At the PBEsol level, diffusion of the pair of substitutional Ru and a vacancy on Ni sites along the (110) twin boundary in MnP-type NiSi (remark: not checked against measurements) shows a segregation energy referenced to the identical defect in bulk NiSi (negative values favor segregation) of -0.52 eV.